Computed values

With r2SCAN meta-GGA, we obtain for C on Si's site next to Ga on Si's site in diamond cubic Si (Fd-3m) (charge -1, C3v symmetry, atom: the defect's C, with 3 Si and 1 Ga as neighbours) a largest wavenumber from the one-atom partial Hessian (rest of the lattice frozen) of 596 cm-1, a middle principal Einstein frequency of the atom with the rest of the lattice held fixed of 591 cm-1 and an Einstein wavenumber along the softest principal axis (all other atoms fixed) of 503 cm-1.